When a Ga atom (bonded to 4 O at 1.81 to 1.91 Å; 3.8 Å from the defect's centre; 2.8 Å into the amorphous InGaZnO4 from the interface) at interstitial O (charge +2; 6.2 Å into the amorphous InGaZnO4 from the interface) in a stack of a-SiO2/a-InGaZnO4 stack is calculated with hybrid DFT (HSE06) (remark: one small model of the interface; includes a wider rearrangement of the stack; an unsure alignment; atoms move off their sites), the ground-state intrinsic atomic orbital charge q_IAO of Ga is 1.03 e.